crystal  system  functional  Cr 3d share of the extra electron's orbital in the relaxed anion [%]  C 2p share of the extra electron's orbital in the relaxed anion [%]  O 2p share of the extra electron's orbital in the relaxed anion [%]  Cr 4s share of the extra electron's orbital in the relaxed anion [%]  share of the extra electron's orbital in the relaxed anion that lies outside the free atoms' occupied shells [%]  root-mean-square radius of the extra electron's orbital in the relaxed anion [Å]
gaseous Cr(CO)4(PF3)  name: tetracarbonyl(trifluorophosphine)chromium  ωB97M-V//ωB97X-D3(BJ)  36  36  17  4  5  1.9